At the r2SCAN level, tetragonal BeGeN2 [P-4m2, no. 115] shows a bulk modulus B_0 of 215 GPa.
At the r2SCAN level, rhombohedral YZrNbB6 [R3m, no. 160] shows a bulk resistivity at room temperature of 9.4 μΩ cm.
According to HSE06, triclinic Nb2Se9 [P-1, no. 2] has a calculated band gap of 1.48 eV.
According to r2SCAN, tetragonal Sc4TiN4 [I4/m, no. 87] has a bulk modulus B_0 of 177 GPa.
According to r2SCAN, Li2NiSn [F-43m] has a formation energy from the elements of -0.32 eV per atom.
At the r2SCAN level, the (111) surface plane of cubic OsIrAl2 [Fm-3m, no. 225] shows a surface formation energy of 3.03 J m-2.
According to r2SCANh, rhombohedral NaBi3O6 [R3, no. 146] has an average volume per atom of 15.0 A^3/atom.
At the r2SCAN level, cubic MoRe [Pm-3m, no. 221] shows a magnetization M of 0.00 Bohr magnetons per atom.